Computed values

Task: estimate the HSE result for CaNaAuGeS4 (C2, monoclinic) (-4.5% biaxial strain in the (010) plane, other dimensions held) (remark: doubtful: two programs disagree under PBEsol).
Answer: energy relative to the unstrained cell 32.73 meV/atom

Q: What does PET-OMat-S (machine-learned potential) give for BaScRhO6 (P-31c, trigonal) (-1% biaxial strain in the (0001) plane)?
A: The energy relative to the unstrained cell is 1.569 meV/atom and the mean in-plane stress, positive in tension is -1.574 GPa.